DFT results

* ordered HfSe1.25Te0.75 (Cm), Cm order with 54% unlike pairs: optB88-vdW (remark: doubtful: it includes the strain energy of another functional's geometry) energy relative to the Cm ordering with 33% unlike pairs -2.591 meV/atom
* ordered Ga0.75Al0.25N (Cm), Cm order with 29% unlike pairs: revPBE (remark: doubtful: it includes the strain energy of another functional's geometry) energy relative to the Cm ordering with 33% unlike pairs -0.952 meV/atom